First-principles data

With r²SCAN+rVV10, we obtain for triclinic BiGa2O5 in P-1 an E_form of -1.66 eV atom⁻¹. Calculations on tetragonal VPd6Sn in P4/mmm (double counting: fixed, bands: r2scan, kelvin: 600) with r²SCAN+DMFT at 600 K with a fixed double counting yield a minimum of the magnetic-ion character at the VBM and at the CBM (DMFT, 0 if gapless or if the gap is set by a wide band) of 0.00 %. Calculations on rhombohedral GaMo3O6 in R-3 with r²SCAN yield an E_form of -1.89 eV atom⁻¹. With r²SCAN, we obtain for Li6Ni2CuN3 in R-3 a largest site-resolved magnetic moment of 0.65 Bohr magnetons, a μ_0M_s of 0.00 T, a magnitude of the spin polarisation P at the Fermi energy of 0.00 % and an E(lowest non-FM order) − E(FM) of -12 meV per magnetic atom. Calculations on orthorhombic In2C in Pma2 with r²SCAN yield a magnetic moment of 0.00 μB per atom. Calculations on tetragonal ordered Sn0.25Ge0.5Si0.25 in P-4m2 with r²SCAN yield a magnetic moment of 0.00 μB per atom. With r²SCAN, we obtain for the (001) surface of TaNb2 in I4/mmm an E_surf of 2.42 J/m2. Calculations on tetragonal CaCoCH in P42/mmc with r²SCAN yield a largest site-resolved magnetic moment of 0.82 Bohr magnetons, a μ_0M_s of 0.00 T, a magnitude of the spin polarisation P at the Fermi energy of 0.00 % and an E(lowest non-FM order) − E(FM) of -23 meV per magnetic atom. Calculations on tetragonal NiPd2Zn in I4/mmm with r²SCAN yield a largest site-resolved magnetic moment of 0.87 Bohr magnetons, a μ_0M_s of 0.00 T, a magnitude of the spin polarisation P at the Fermi energy of 0.00 % and an E(lowest non-FM order) − E(FM) of -14 meV per magnetic atom. With r²SCAN, we obtain for cubic Hf6GaSb in Pm-3 a volume of 20.8 Å³/atom. Calculations on SrMn3HfN5 in R3m with r²SCAN yield a volume of 11.2 Å³/atom. Calculations on hexagonal VMo3N4 in P63mc with PBEsol yield an E_form of -0.75 eV atom⁻¹.